DFT results

[PBEsol] Al6BAs7 [R3m], biaxially strained by +2.25% in the (0001) plane: calculated smallest direct gap = 0.222 eV
[rVV10] C4H10Se [P1]: density = 1.639 g/cm³, mean distance to the nearest neighbour = 1.152 Å, lattice constant a = 4.973 Å, lattice constant b = 5.260 Å, lattice constant c = 10.69 Å, mean distance from the Se site to its first shell of neighbours = 1.491 Å
[MACE-MPA-0 (machine-learned potential)] In2Al2NAs3 [Pmm2], +2% uniaxial strain along [001]: volume = 22.4 Å³ per atom
[PET-OMat-S (machine-learned potential)] PbSi7C2 [Imm2]: formation energy = 0.33 eV per atom
[SevenNet-0 (machine-learned potential)] Be3HgZn3Se7 [R3m]: shear modulus (Hill average) = 26.40 GPa, Young's modulus (Hill average) = 69.79 GPa, elastic constant C11 = 101.9 GPa, elastic constant C12 = 47.21 GPa, elastic constant C13 = 42.31 GPa, elastic constant C33 = 119.7 GPa
[r2SCAN+rVV10] Ti3Ni3Ge2Si [Imm2]: calculated smallest direct gap = 0.910 eV
[PBEsol] PbZn4Se5 [I4/mmm]: volume = 20.6 Å³ per atom
[HSE06] CsBrF2 [R-3m]: lattice constant a = 4.911 Å, lattice constant c = 18.47 Å, density = 3.239 g/cm³, mean distance to the nearest neighbour = 2.231 Å